Computed values

PuRh2 (No. 227), neutral vacancy on the Pu sublattice, 24-atom cell by GGA-PBEsol -> mean outward shift of the defect site's first shell of neighbours -0.044 Å, largest shift of a host atom 0.288 Å
VFe5S8 (No. 6) by SCAN+rVV10 (remark: doubtful: it includes the strain energy of another functional's geometry) -> energy of mixing from V3S4 and Fe3S4 in the P63/m structure 36.91 meV/atom
AlGaN2 (P3m1), (11-20) surface, 4.7 Å film by HSE06@PBE -> ionization energy 6.27 eV
RhPdIn2 (No. 123), Cd at the In position, 1 in 16 by r²SCAN -> substitution energy 0.11 eV
LiSr3IrO6 (No. 167), Ru at the Ir position, 1 in 4 by GGA-PBEsol -> substitution energy -0.77 eV
KGdTe4 (P4/nbm), (100) surface, 13.5 Å film by GGA-PBEsol -> surface energy 0.43 J/m²
Ti8Pb3SiN4 (R-3m) by r²SCAN -> volume 14.7 Å³ per atom
(001) MnNi3Ga surface (No. 15), 8.2 Å film by GGA-PBEsol -> density of states within about 0.2 eV of the Fermi level 0.878 states/eV per atom, spin polarisation near the Fermi level -7.34 %, largest spin moment on one atom 3.492 μB
(010) CdSiN2 surface (No. 33), 10.0 Å film by r²SCAN -> ionization energy 5.74 eV
Sc4InS2 (No. 11), I at the S position, 1 in 8 by HSE -> substitution energy 3.79 eV
(110) NiCu3 surface (No. 123), 3.5 Å film by r2SCAN+SOC -> work function 4.80 eV
BeCdO2 (No. 122), N at the O position, 12.5% N by HSE -> calculated widest gap near the Fermi level 1.792 eV, calculated gap between filled and empty levels 1.792 eV, net spin moment of the cell 1 μB, largest spin moment on one atom 0.558 μB